Formula	System	Functional	Remark	net Si gain per ALD cycle at a substrate temperature of 400 °C [atoms/nm²]	net Ti gain per ALD cycle at a substrate temperature of 400 °C [atoms/nm²]
thermal ALD of Ti5Si3 on Si/Ti-terminated Ti5Si3(0001) using TiF4, SiCl4 and H2 in sequence	doses: 10 Pa for 2 s then 100 Pa for 10 s then 100 Pa for 10 s, with 5 s purges	a mean-field microkinetic model on rev-vdW-DF2 (worse than guessing on published processes)	this model missed its lab check; some by-products' volatility is assumed; etching; that may be false, as this functional puts deposition too far uphill; the amount may depend on the film's assumed reach	-5.6	-9.4